DFT results

amorphous SiO2 with 4.1 OH per nm², reaction O-H* + ZrCp(NMe2)3 → O-Zr(C5H5)(NMe2)2* + HNMe2 (with further changes of bonds; ZrCp(NMe2)3 = (cyclopentadienyl)tris(dimethylamido)zirconium), 1.45 nm² cell, gas at 10 Pa / transition-state theory on HSE06-D3(BJ)//r²SCAN+rVV10 (remark: r2SCAN+rVV10 missed its lab check on sticking probabilities; an upper limit; no saddle was found; one patch of a glass that a learned potential made; other bonds change too; the slab has a lower form) / log₁₀ of the net reaction rate per surface site (s⁻¹) at 150 °C, side reactions ignored 4.2 / log₁₀ of the net reaction rate per surface site (s⁻¹) at 250 °C, side reactions ignored 4.1 / log₁₀ of the net reaction rate per surface site (s⁻¹) at 350 °C, side reactions ignored 4.1 / log₁₀ of the net reaction rate per surface site (s⁻¹) at 450 °C, side reactions ignored 4.1